Simulation summary

We ran PBE+D4 on InGaSeTe [R3m, no. 160] and found that its volume is 30 Å3/atom.